zirconium disilicide (space group Cmcm, #63), O_{i} diffusion, at the highest-energy saddle point for 3D diffusion, O coordinated by 1 Si and 2 Zr | DFT (r2SCAN) | O Bader charge -1.59 e | V_Bader(O) 10.3 Å3
bare GeO2(110) in the rutile structure, ordered monolayer of the amine C4H11N (R-NH2 → RNH2*, R = butyl), molecules packed at 2.8 per nm², 1 to a cell | rev-vdW-DF2 (remark: this kind of calculation missed its lab check; sensitive to the slab's thickness; such changes were mostly too negative) | Φ_coated − Φ_uncoated (step in E_vac at zero band bending) -2.81 eV
GaN(10-10), with one NH2 on each top Ga and one H on each top N, band of the Ga-N stretch of NH2 bonded to Ga (2 modes per cell) at the reacting site after the step N-H* + HfCl4 → N-HfCl3* + HCl, 1.0 nm² cell | r²SCAN+rVV10 (remark: the product may have lower forms) | harmonic vibrational frequency of the band's lowest mode 607 cm-1 | ω_harm (highest mode of the band) 628 cm-1 | harmonic vibrational frequency for an electric field normal to the surface 613 cm-1 | band position (harmonic, electric vector parallel to the surface) 619 cm-1
a-In–Ga–Zn–O with cation ratio In:Ga:Zn = 1:2:1, O atom (bonded to 2 In and 1 Ga at 1.80 to 2.11 Å), pristine, quenched model 7 | LAK on r²SCAN geometries (remark: such values missed their lab check; a learned potential made the glass) | nuclear quadrupole coupling constant C_Q of ¹⁷O 4.81 MHz